First-principles data

Task: estimate the SevenNet-0 (machine-learned potential) result for HfMoC2 (P-3m1).
Answer: mean atomic volume 12 Å3/atom